First-principles data

Within r²SCAN on HSE06 geometries, Se on O's site in wurtzite ZnO in P63mc (charge +1, spin 1/2, about C1 symmetry, nucleus: Zn with 3 O at 1.92 to 1.93 Å and 1 Se at 2.49 Å, 2.49 Å from the atom with the most spin) (remark: the isotropic part lacks core polarization) is found to have an isotropic ⁶⁷Zn hyperfine coupling a of -22.9 MHz and an axial ⁶⁷Zn hyperfine coupling b (A∥ = a + 2b) of 4.52 MHz. Gallium-site technetium in InGaZnO4 in P2/m (Ga and Zn ordered in rows, charge +2, spin 1, about Cs symmetry, nucleus: Zn with 4 O at 1.93 to 2.05 Å, 3.29 Å from the atom with the most spin, mean of 2 alike) was studied in r²SCAN on HSE06 geometries (remark: the isotropic part lacks core polarization), where its isotropic ⁶⁷Zn hyperfine coupling a equals 4.90 MHz and its axial ⁶⁷Zn hyperfine coupling b (A∥ = a + 2b) equals 0.25 MHz. A defect pair of a substitutional zinc impurity and a substitutional carbon impurity in Si (charge 0, spin 1, about C3v symmetry, nucleus: Zn with 1 C at 2.08 Å and 3 Si at 2.55 to 2.56 Å, part of the defect, 2.55 Å from the atom with the most spin) was studied in DD-PBE0 on HSE06 geometries (remark: the isotropic part lacks core polarization), where its isotropic ⁶⁷Zn hyperfine coupling a equals -15.1 MHz and its axial ⁶⁷Zn hyperfine coupling b (A∥ = a + 2b) equals -3.49 MHz.